DFT results

rutile TiO2 (P42/mnm), Ga on Ti's site next to a vacancy of O, charge 0, spin 1/2, about C1 symmetry, nucleus: Ti with 6 O at 1.86 to 2.03 Å, 2.83 Å from the atom with the most spin
functional: HSE06 hybrid DFT
remark: not checked against measurements; the defect's images may have set the spin's place
quadrupole coupling constant eQV_zz/h for titanium-47: 21.7 MHz
EFG asymmetry parameter η: 0.13